DFT results

According to M06-SX, tetragonal BPSi2 (space group I-42d) has a calculated band gap of 0.83 eV.
According to GAM, the neutral indium self-interstitial in monoclinic BaIn8Mg4 (space group C2/m) (26-atom supercell, referenced to the pure elements) (remark: doubtful: it includes the strain energy of another functional's geometry) has a formation enthalpy of 2.77 eV.
At the HSE06 level, the (110) tetragonal BaSrTe2 surface (space group P4/mmm) (6.8 Å thick) shows an E_vac − E_VBM of 4.88 eV.
According to rVV10, monoclinic HfSe3 (space group P2_1/m) has a ΔH_f of -0.95 eV atom⁻¹.
According to r2SCAN, the (100) monoclinic Cu5Ge surface (space group C2/m) (3.8 Å thick) has a near-Fermi-level density of states (DOS, window half-width ≈ 0.2 eV) of 0.353 states/eV per atom.
At the PBEsol level, the (110) surface of Pt3Zn2 (space group P4/mmm) (7.9 Å film) shows a γ_surf of 1.96 J/m².
At the HSE06 level, a neutral sulfur-on-tellurium antisite defect (site 1 of 6) in rhombohedral Mg2STe6Zn5 (space group R3m) (42-atom host supercell) (remark: doubtful: the cells may differ in a second way, such as a distortion that only some of them made, so their differences needn't come from the stated change) shows a maximum host-atom displacement of 0.519 angstrom.
According to LDA, a (110) film of Al3Zr2 (thickness ≈ 9 Å, indexed as {210} in the underlying cubic cell, Zn substituted for the outermost Al) has a workfunction of 3.74 eV.